1. Au₂CuPd₂ in C2/m, monoclinic: DFT (r2SCAN) interband contribution to ε2 at 0.5 eV 35, interband contribution to ε2 at 0.75 eV 30, interband contribution to ε2 at 1 eV 28, interband contribution to ε2 at 1.25 eV 25, interband contribution to ε2 at 1.5 eV 21, interband contribution to ε2 at 2 eV 15
2. SnAgGeS₄ in Imma, orthorhombic: DFT (r2SCAN) interband contribution to ε2 at 3 eV 4.3, interband contribution to ε2 at 5 eV 11